Simulation summary

According to r²SCAN+rVV10, Rh_6 on single-layer MoS2 (lowest-energy structure found, unreacted with the surface) (remark: this method missed its lab check; rests on an intact structure that is metastable against reacting with the surface) has a fragmentation energy into adsorbed clusters of 3 and 3 atoms of 1.83 eV.